First-principles data

According to r2SCAN, KPaO3 (potassium protactinium oxide) in Pm-3m has a density of 6.39 g/cm³, an energy above competing phases of -63 meV/atom and a cohesive energy of 6.52 eV/atom. According to r2SCAN, Rb4Nb4SbO24B7 in P1 has a density of 3.76 g/cm³ and an energy above competing phases of 17 meV/atom.